Computed values

[r2SCAN+U+rVV10] Mn3(SeO3)4 (No. 2) (remark: the magnetic order is undecided): net magnetic moment = 0.7 μB per atom